a regular Si-O bond near the interface of SiO2 on the polar faces of 4H-SiC (model 3), 0.2 Å into the amorphous SiO2 from interface 1, the Si face, (0001), of 4H-SiC against SiO2, total charge 0, reaction: Si-O + H2O → Si-OH + H-O by r2SCAN meta-GGA (remark: one path at one site in one model; a route with other bond changes is lower; HSE06 and r2SCAN have different tops; r2SCAN's zero-point terms may not suit the hybrids; not checked against measurements) => apparent activation energy relative to the separated neutral site and gas-phase H2O 1.61 eV
regular Zr-O bond near the interface of an orthorhombic Hf0.5Zr0.5O2(100) film on amorphous SiO2, 0.6 Å into the orthorhombic Hf0.5Zr0.5O2 from interface 1, total charge 0, reaction: Zr-O + H2O → Zr-OH + H-O by RPBE (remark: one path at one site in one model; a route with other bond changes is lower; not checked against measurements) => apparent activation energy relative to the separated neutral site and gas-phase H2O 1.31 eV
regular Si-O bond near the interface of an orthorhombic HfO2(100) film on amorphous SiO2, 0.6 Å into the amorphous SiO2 from interface 1, total charge 0, reaction: among the atoms of Si-O + H2O, a step that breaks Hf-O, Hf-O and O-H and forms Hf-O and O-H by HISS (remark: one path at one site in one model; a more direct path may be much lower; not checked against measurements) => apparent activation energy relative to the separated neutral site and gas-phase H2O 1.00 eV